DFT results

Calculations on O2* → 2 O* over hfac-covered Rh(111) at an hfac density of 1.3 nm⁻² (1.57 nm² cell, hfac: hexafluoroacetylacetonate) with r²SCAN+rVV10//rev-vdW-DF2 (remark: the same calculation in rev-vdW-DF2 missed its lab check on clean surfaces' barriers; the slab's lower magnetic state isn't used) yield a forward activation barrier from the adsorbed reactant of 0.21 eV and a transition-state energy relative to the separately adsorbed products of 3.01 eV.
Calculations on *CH3CH2I → *CH3CHI + *H on PF3*-precovered Ir(111), 2.9 PF3* nm⁻² (slab cell with a surface area of 1.03 nm²) with r²SCAN+rVV10//rev-vdW-DF2 (remark: the same calculation in rev-vdW-DF2 missed its lab check on clean surfaces' barriers; further bonds break past the saddle) yield a forward activation barrier from the adsorbed reactant of 0.92 eV and a ΔΔE_TS (covered − clean, each vs. gas phase) of 0.16 eV.